Simulation summary

formula & space group & case & method & remark & result \\
\hline
tetragonal CuGa₂AsS₂ (001) & I4̄m2, No. 119 & slab: large & the study of adsorption in HSE06 (starting from r2SCAN's structures) & - & oxygen adsorption energy calculated with the HSE06 hybrid functional 2.13 eV; sulfur adsorption energy calculated with the HSE06 hybrid functional 1.38 eV; E_ads(O) − E_ads(S) (HSE06) 0.753 eV \\
rhombohedral LiBiS₂ & R3̄m, No. 166 & - & HSE06 hybrid DFT & - & calculated minimum direct band gap 2.02 eV; calculated band gap in the presence of spin-orbit coupling 1.28 eV \\
MnCo5Ga6 & Immm & - & r2SCAN, from the Fermi surface & - & direction-averaged plasma frequency 2.82 eV \\
orthorhombic CsYZnTe₃ & Cmcm, No. 63 & neutral Zn monovacancy (V_Zn) & r2SCAN+rVV10 & - & M_tot(with vacancy) − M_tot(pristine) 1.02 Bohr magnetons \\
tetragonal Fe₂Al₃ & I4/mmm, No. 139 & neutral Fe monovacancy (V_Fe), Fe-rich & r2SCAN meta-GGA & - & E_f 0.7 eV \\
Ag3InAl2Te6 & I-4 & (110) surface & r2SCAN+rVV10 & - & CBM depth below vacuum (semi-local functional) 3.91 eV; ionization potential (semilocal DFT) 5.32 eV \\
orthorhombic Sr₂VO₄Cl & Pbcm, No. 57 & - & G₀W₀@r2SCAN & - & calculated direct–fundamental quasiparticle gap difference (G₀W₀, electron–hole interaction neglected) 0.00 eV \\
GaTe & R-3m & - & the RPA on parting layers (on PBEsol's orbitals, with r2SCAN+D4's spacing and relaxation) & - & RPA exfoliation energy 14.7 meV/Å^2 \\
tetragonal Zr₄AuIn₃ (103) & P4/mmm, No. 123 & - & r2SCAN meta-GGA & - & vacuum work function 4.0 eV \\
cubic Ru₂MoAl & Fm3̄m, No. 225 & - & r2SCAN meta-GGA & - & magnetic moment 0.0 Bohr magnetons per atom \\
orthorhombic Pr₃Ag₄Sn₄ (121) & Immm, No. 71 & - & r2SCAN meta-GGA & on (121), N next to Pr, H to Pr and Sn & kinetic barrier to dissociation of surface-bound NH₃ with the r2SCAN meta-GGA 1.41 eV; r2SCAN activation energy for NH₃ dissociation from the gas phase 0.35 eV; r2SCAN transition-state energy for NH₃ dissociation 0.347 eV \\
orthorhombic Ti₂Co₃Pt₃ & Pmmm, No. 47 & - & r2SCAN meta-GGA & - & magnetic moment 0.3 Bohr magnetons per atom \\